{"formula": "Ba2IrAu3Sn4", "sg": "P-4m2", "xc": "r2SCAN", "mean Bader basin volume (Ba) [Å³]": 26.5, "mean Bader basin volume (Ir) [Å³]": 26.9, "mean Bader basin volume (Au) [Å³]": 27.6, "mean Bader basin volume (Sn) [Å³]": 23.3}
{"formula": "RbTh2Se6", "sg": "Immm", "xc": "r²SCAN+rVV10", "mean Bader basin volume (Rb) [Å³]": 27.8, "mean Bader basin volume (Th) [Å³]": 21.1, "mean Bader basin volume (Se) [Å³]": 31.8}
{"formula": "Ni2IrS4", "sg": "Imma", "xc": "r2SCAN", "mean Bader basin volume (Ni) [Å³]": 11.2, "mean Bader basin volume (Ir) [Å³]": 14.9, "mean Bader basin volume (S) [Å³]": 18.3}
{"formula": "V6O11F", "sg": "Pm", "xc": "r²SCAN+U", "mean Bader basin volume (V) [Å³]": 7.1, "mean Bader basin volume (O) [Å³]": 11.6, "mean Bader basin volume (F) [Å³]": 10.7}
{"formula": "ε-Cu15Si4", "xc": "r2SCAN", "mean Bader basin volume (Cu) [Å³]": 11.4, "mean Bader basin volume (Si) [Å³]": 12.9}
{"formula": "Nb2Be17", "sg": "R-3m", "xc": "r2SCAN", "mean Bader basin volume (Nb) [Å³]": 15.5, "mean Bader basin volume (Be) [Å³]": 4.1}
{"formula": "RuPdZnGa", "sg": "Pmmm", "xc": "r2SCAN", "mean Bader basin volume (Ru) [Å³]": 16.6, "mean Bader basin volume (Pd) [Å³]": 16.1, "mean Bader basin volume (Zn) [Å³]": 10.6, "mean Bader basin volume (Ga) [Å³]": 11.4}
{"formula": "Cu6SnWS8", "sg": "P-4m2", "xc": "r2SCAN", "mean Bader basin volume (Cu) [Å³]": 13.4, "mean Bader basin volume (Sn) [Å³]": 18.1, "mean Bader basin volume (W) [Å³]": 15.8, "mean Bader basin volume (S) [Å³]": 23.2}
{"formula": "Ta5GaSi2", "sg": "I4/mcm", "xc": "r2SCAN", "mean Bader basin volume (Ta) [Å³]": 15.9, "mean Bader basin volume (Ga) [Å³]": 17.0, "mean Bader basin volume (Si) [Å³]": 16.0}
{"formula": "Sc2Cr3Si4", "sg": "P21/c", "xc": "r2SCAN", "mean Bader basin volume (Sc) [Å³]": 10.4, "mean Bader basin volume (Cr) [Å³]": 11.7, "mean Bader basin volume (Si) [Å³]": 17.8}
{"formula": "CaLaN", "sg": "P3m1", "xc": "r²SCAN+rVV10", "mean Bader basin volume (Ca) [Å³]": 22.7, "mean Bader basin volume (La) [Å³]": 29.0, "mean Bader basin volume (N) [Å³]": 21.5}
{"formula": "SrSb3", "sg": "C2/m", "xc": "r²SCAN+rVV10", "mean Bader basin volume (Sr) [Å³]": 20.9, "mean Bader basin volume (Sb) [Å³]": 35.9}
{"formula": "LaCu8Al4", "sg": "I4/mmm", "xc": "r2SCAN", "mean Bader basin volume (La) [Å³]": 20.2, "mean Bader basin volume (Cu) [Å³]": 16.0, "mean Bader basin volume (Al) [Å³]": 10.1}
{"formula": "Co9Si4B2", "sg": "I-42m", "xc": "r2SCAN", "mean Bader basin volume (Co) [Å³]": 10.3, "mean Bader basin volume (Si) [Å³]": 10.6, "mean Bader basin volume (B) [Å³]": 6.8}
{"formula": "Ta3SnB2", "sg": "P63/mmc", "xc": "r2SCAN", "mean Bader basin volume (Ta) [Å³]": 13.7, "mean Bader basin volume (Sn) [Å³]": 23.5, "mean Bader basin volume (B) [Å³]": 12.1}
{"formula": "Y3O4Cl", "sg": "Cmcm", "xc": "r2SCAN", "mean Bader basin volume (Y) [Å³]": 13.5, "mean Bader basin volume (O) [Å³]": 15.9, "mean Bader basin volume (Cl) [Å³]": 31.5}